Computed values

According to HSE06, tetragonal SrRh2Sn2 [I4/mmm] has a calculated E_gap of 0.00 eV.
At the PBEsol level, rhombohedral Co3NiAl3(11-20) surface [R3m] (5.3 Å thick film) shows a calculated E_gap of 0.00 eV.
At the HSE12s level, monoclinic CaMgAuAl(001) surface [C2/m] (7.6 Å thick film) shows a calculated E_gap of 0.00 eV.
According to HSE06, hexagonal Zr2NiP2(11-20) surface [P63/mmc] (5.6 Å thick film) has a calculated E_gap of 0.00 eV.
According to r2SCAN+SOC, the (100) surface of TaW4 [I4/m] (17.8 Å film) has a calculated E_gap of 0.00 eV.
At the HSE06 level, a sheet of CdMn2Br6 [C2/m] (2 layers) shows a calculated E_gap of 4.11 eV.
At the r2SCAN+D3(BJ) level, a 2D form of trigonal Y2GeCl2 [P-3m1] (2 layers thick) shows a calculated E_gap of 0.31 eV.
At the r2SCAN level, a slab model of the (010) surface of YAlO3 (thickness t ≈ 11 Å (ordered-cell indices)) shows a calculated E_gap of 4.31 eV.